{"compound": "otherwise hydrogen-covered silicon (001)-(2×1) surface", "system": "reaction Si2H5* → SiH* + SiH4(g) (elimination from an adsorbed fragment; the group's SiH3 leaves with one of its own H atoms) at the two atoms of one dimer (Si-Si2H5 and Si-H), 2.36 nm² supercell", "method": "ωB97M-V//r2SCAN+rVV10 with a CCSD(T) cluster correction", "remark": "not checked against measurements", "E_act [eV]": 1.87, "backward barrier from the adsorbed products [eV]": 0.08, "energetic span δE, max(Ej − Ei) with state j after state i, desorption included [eV]": 2.09}
{"compound": "a-SiO2 with a surface OH coverage of 4.1 per nm²", "system": "reaction O-[C4H12NSi]* + Ru(acac)3 → O-Ru(acac)2* + [C4H12NSi]acac (Ru(acac)3 = tris(acetylacetonato)ruthenium) at a full inhibitor layer of bis(dimethylamino)dimethylsilane (bound by SiMe2(NMe2)2 + H* → SiC4H12N* + C2H7N; 2.1 per nm²), surface cell area 1.45 nm²", "method": "HSE06-D3(BJ)//r2SCAN+rVV10", "remark": "not checked against measurements; a higher saddle may lie on the way; crowded by its periodic images; one patch of a glass that a learned potential made; the slab has a lower form", "activation barrier relative to the adsorbed state [eV]": 3.84}
{"compound": "Si(001) 2×1 surface with the first layer replaced by Ge, without co-adsorbates", "system": "reaction BH* → B* + H* (decomposition of an adsorbed fragment; the group's H moves to a surface Ge atom that is three or more bonds from its site) bridging neighbouring atoms of two dimers in one row (Ge and Ge), 2.36 nm² supercell", "method": "r2SCAN+rVV10", "remark": "this method missed its lab check on barriers; a lower path may exist; a spin crossing wasn't calculated; a state with two lone dangling bonds may have a lower, spin-polarized form; the reference surface relaxed to a lower form; the surface rearranged as it relaxed", "E_act [eV]": 2.58}